- nitrided SiO2 layer on (11-20)-oriented 4H-SiC, Si atom (bonded to 1 H at 1.80 Å and 4 C at 1.89 to 1.93 Å; bonded to the added H; 5.3 Å into the 4H-SiC from the interface) at interstitial H (charge -1; 6.8 Å into the 4H-SiC from the interface) in a stack: HSE06 (remark: one small model of the interface) silicon partial atomic charge (IAO scheme, ground state) 1.07 e